{"compound": "ZrNiSi2 (zirconium nickel silicide)", "space_group": "Cmcm", "method": "r2SCAN", "cell volume per atom [Å^3/atom]": 14.5}
{"compound": "Hf3Rh2In3 intermetallic", "space_group": "P-62m", "system": "Fe replacing Rh, 1/6 substitution", "method": "r2SCAN", "electronic density of states near the Fermi level (within about 0.4 eV) [states/eV per atom]": 0.432}
{"compound": "Rh4Pt5", "space_group": "I4/mmm", "method": "PET-MAD-S 1.6 (machine-learned potential)", "remark": "without LO-TO splitting", "highest phonon wavenumber at q = 0 (without LO–TO splitting) [cm⁻¹]": 195}
{"compound": "Y5PdAl4 intermetallic", "space_group": "P4/mmm", "system": "neutral antisite Y on the Al sublattice (8-fold site), 40-atom supercell, referenced to the pure elements", "method": "r2SCAN-L", "remark": "doubtful: it includes the strain energy of another functional's geometry", "energy of formation [eV]": 1.60}
{"compound": "Y3ScO6 (yttrium scandium oxide)", "space_group": "R-3", "system": "Bi replacing Y, 1/12 substitution", "method": "mBEEF", "calculated largest spacing between adjacent energy levels near the Fermi level [eV]": 4.348, "calculated energy gap between occupied and unoccupied states [eV]": 4.348}
{"compound": "B2 LaAg (1 1 0) surface", "system": "film 10.6 angstroms in thickness", "method": "r2SCAN", "E_vac − E_F [eV]": 2.86}
{"compound": "PdPt3O2Cl4", "space_group": "C2/m", "method": "HSE06", "calculated VBM–CBM gap [eV]": 2.20}
{"compound": "Ta2CoSi2 (tantalum cobalt silicide)", "space_group": "C2/m", "system": "Ni replacing Co, 1/6 substitution", "method": "PBEsol", "electronic density of states near the Fermi level (within about 0.4 eV) [states/eV per atom]": 0.489}
{"compound": "Ca2Au3Al4Si2 (calcium gold aluminum silicide)", "space_group": "Cmmm", "system": "(1 1 0) slab, film 12.2 angstroms in thickness", "method": "r2SCAN", "mean nearest-neighbour distance [Å]": 2.605, "film thickness (nucleus to nucleus) [Å]": 11.21, "smallest interatomic separation [Å]": 2.303}
{"compound": "Si2GeSn", "space_group": "P-3m1", "system": "P replacing Ge, 1/8 substitution", "method": "PET-OMat-S (machine-learned potential)", "energy of substitution [eV]": 0.33}
{"compound": "thortveitite-type In2Ge2O7", "space_group": "C2/m", "system": "Cu replacing In, 1/6 substitution", "method": "PBEsol+U", "net spin magnetic moment per cell [μB]": 2, "highest spin magnetic moment among all atomic sites [μB]": 0.946}
{"compound": "Hf2TiSiO8", "space_group": "I-4m2", "system": "Sc substituting for Ti, 1 in 4", "method": "PET-OMat-S (machine-learned potential)", "energy of substitution [eV]": 1.31}
{"compound": "TiSn3S8 (titanium tin sulfide)", "space_group": "P-3m1", "system": "N replacing S (site 3 of 4), 1/24 substitution", "method": "LDA", "net spin magnetic moment per cell [μB]": 1, "highest spin magnetic moment among all atomic sites [μB]": 0.637}
{"compound": "Rh3PtGa2", "space_group": "P2/m", "system": "neutral Ga-on-Pt antisite, 24-atom cell, from the pure elements", "method": "optB86b-vdW", "remark": "doubtful: it includes the strain energy of another functional's geometry", "energy of formation [eV]": -0.90}
{"compound": "HfSnSe2Te2", "space_group": "P3m1", "system": "I replacing Te (next to 3 Sn), 1/8 substitution", "method": "rev-vdW-DF2", "energy of substitution [eV]": -0.93}
{"compound": "Pb3CdSSe3", "space_group": "Imm2", "system": "sheet, 1-layer", "method": "optB88-vdW", "remark": "doubtful", "electron affinity [eV]": 3.54}